First-principles data

hybrid DFT (HSE06) gives a near-interface V_Ga for Si3N4 on polar-face Al0.25Ga0.75N (interface 1 (Si3N4 against metal-polar (0001) Al0.25Ga0.75N), 3.2 Å into Al0.25Ga0.75N, bonded to 4 N) (remark: one site in one model; the defect moves or rebonds away from this site) a total spin magnetisation in charge state +3 of 0.00 Bohr magnetons and a shortest N···N separation across the vacancy, charge state +3 of 1.25 angstrom.
DFT (r2SCAN) predicts that Gd on Si's site in β-Si3N4 in P63/m has a Bader charge on Gd for defect charge state q = -3 of 1.94 e.
r²SCAN+rVV10//rev-vdW-DF2 predicts that H2O2* → OOH* + H* on Ni(111) (remark: the same calculation in rev-vdW-DF2 missed its lab check; only an estimate, as no saddle converged; a reactant or product has no intact minimum; further bonds break past the saddle) has a forward activation barrier from the adsorbed reactant of 0.42 eV and an ETS relative to the gas-phase reactant of -0.30 eV.
r²SCAN on HSE06 geometries predicts that C on N's site next to C on N's site in h-BN in P63/mmc (at the measured lattice, charge +1, spin 1/2, about C2v symmetry, nucleus: C with 3 B at 1.51 to 1.54 Å, part of the defect and with the most spin, mean of 2 alike) (remark: in a test radical the isotropic part was over 25% off the all-electron value) has a ¹³C isotropic hyperfine parameter a_iso of 40.5 MHz and a b(¹³C) (where A∥ = a + 2b) of 25.5 MHz.
transition-state theory on RPBE with PBEsol's prefactor predicts that Hf/Ru(10-10) (single adatom) (remark: the same calculation in r2SCAN+rVV10 missed its lab check on barriers; the program warned about an electronic state; the slab's magnetism may be an artefact) has a rate constant k_hop(25 °C) per path, second easiest direction of 3.4e-08 s⁻¹, a rate constant k_hop(100 °C) per path, second easiest direction of 0.00029 s⁻¹, a rate constant k_hop(250 °C) per path, second easiest direction of 8.5 s⁻¹ and a rate constant k_hop(400 °C) per path, second easiest direction of 2500 s⁻¹.
DFT (PBEsol) predicts that randomly distributed Ag_Al substitutional defects in tetragonal CuAl2 intermetallic in No. 140 (c = 11.9/100 per lattice site, or 18% relative to Al sites only) has a mass per unit volume of 5.55 g/cc and a volume dilatation referred to a perfect lattice of as many sites (uncertain by no less than 0.5 percentage points) of 0.8 %.
rev-vdW-DF2 with spin-orbit coupling predicts that a bilayer of HfSSe (Se-Hf-S from the bottom) on HfSSe (S-Hf-Se from the bottom) in AbC AcB stacking (sites lettered from the bottom, anions in capitals) (remark: not checked against measurements) has a vacuum-aligned VBM at Γ (upper-side vacuum) of -5.679 eV, a VBM weight on layer 1 from the bottom of 77 %, a VBM weight on layer 2 from the bottom of 23 %, a conduction band minimum at M relative to the top vacuum level of -5.199 eV, a wavefunction weight on layer 1 from the bottom at the conduction band edge Ec of 2 % and a wavefunction weight on layer 2 from the bottom at the conduction band edge Ec of 98 %.
ωB97M-V//r²SCAN+rVV10 gives the ligand transfer F* + SiBr4 → Br* + SiFBr3, which hands Br to a top Sc atom (originally bonded to 5 F) on ScF3(100) at its fivefold site (1.62 nm² cell) (remark: r2SCAN+rVV10 missed its lab check on barriers) a barrier height measured from the adsorbed state of 0.20 eV, a transition-state energy vs. reactants at infinite separation of -0.52 eV and a backward barrier from the adsorbed product state of 0.50 eV.
optB88-vdW//rev-vdW-DF2 gives HI* on Ir(111) at an acac precoverage of 3.1 nm⁻² (1.61 nm² cell, acac: acetylacetonate) (remark: the same calculation in rev-vdW-DF2 missed its lab check on clean surfaces; an adsorbed state may be short-lived; the layer has a lower arrangement that the search missed; the search may have missed a lower arrangement of the layer; the clean surface was searched harder than the layer; the clean surface's cell may differ in width; it binds differently on the clean surface) a shift in adsorption energy vs. the clean surface (positive if weaker) of 0.38 eV.
transition-state theory with Eckart tunneling on ωB97M-V//ωB97X-D3(BJ) gives the vapor-phase oxidative addition (OA) step Pt(CH2CHCH2)2 + N2H4 → Pt(CH2CHCH2)2(NH2)2 (remark: this method missed its lab check on rates; spin-contaminated; may be far slower at low pressure) a log₁₀[k∞(100 °C)/(cm³ molec⁻¹ s⁻¹)] of -45.5, a log₁₀[k∞(200 °C)/(cm³ molec⁻¹ s⁻¹)] of -38.8, a log₁₀[k∞(300 °C)/(cm³ molec⁻¹ s⁻¹)] of -34.3 and a log₁₀[k∞(400 °C)/(cm³ molec⁻¹ s⁻¹)] of -31.2.
rev-vdW-DF2 gives Ni(iPr-amd)2 adsorbed on Ni/Si-terminated NiSi(111) precovered with 3.9 Cl per nm² (1.54 nm² cell, iPr-amd: N,N'-diisopropylacetamidinate) (remark: this method missed its lab check on clean surfaces; the surface itself rearranges; the layer rearranges into a higher form than its reference, and a lower one may exist; an adsorbed state may be short-lived; the search may have missed a lower arrangement of the layer) an adsorption energy, with more negative values meaning stronger binding of -2.28 eV.
r²SCAN on HSE06 geometries gives Ca on Al's site next to Ga on Al's site in α-Al2O3 in R-3c (charge 0, spin 1/2, about C1 symmetry, nucleus: Al with 6 O at 1.85 to 1.97 Å, 1.87 Å from the atom with the most spin) a ²⁷Al nuclear quadrupole coupling constant (NQCC) of -1.63 MHz and a spin-up minus spin-down electron count in the atom's Voronoi cell of -0.005 electrons.
HISS predicts that a Si dangling bond (backed by two Si and one Ge, a centre of the Pb family) with N in place of the Si near the interface of SiO2 on Si0.75Ge0.25(001) strained to Si (0.9 Å into the Si0.75Ge0.25 from interface 1) (remark: one site in one model; shallow levels aren't counted) has a q (E_VBM ≤ EF ≤ E_CBM, Si0.75Ge0.25) of 0.00 e.
DD-PBE0 on HSE06 geometries gives an indium–iron defect pair (InGa–FeGa) in wurtzite GaN in No. 186 (charge 0, spin 5/2, about Cs symmetry, nucleus: In with 4 N at 2.10 to 2.11 Å, part of the defect, 3.21 Å from the atom with the most spin) (remark: the isotropic part lacks core polarization) an isotropic hyperfine coupling constant a_iso for ¹¹⁵In of 7.81 MHz and an anisotropic ¹¹⁵In hyperfine interaction constant b (A∥ = a + 2b) of 1.66 MHz.
LAK on r²SCAN geometries predicts that a Zn atom (bonded to 4 O; 2.66 Å from the defect) at interstitial H (charge +1; as a hydroxyl; nearest metals Zn at 2.2 Å, Zn at 2.3 Å, Zn at 2.4 Å, Zn at 2.5 Å and Zn at 2.6 Å) in amorphous In-Zn oxide (In:Zn = 1:5) (remark: such values missed their lab check; a learned potential made the glass; the sign means little, as η is near 1) has an electric quadrupole interaction constant C_Q(⁶⁷Zn) of 20.1 MHz.
rev-vdW-DF2//r²SCAN+rVV10 gives the etch step (*Ge)3GeH + F(g) → (*Ge)3Ge• + HF(g) (F• taking H) on H/Ge(111) at a coverage of one H on every top-layer Ge atom (periodic slab with a lateral area of 1.25 nm²) (remark: not checked against measurements) a ΔE (separated reactants → separated products) of -3.12 eV.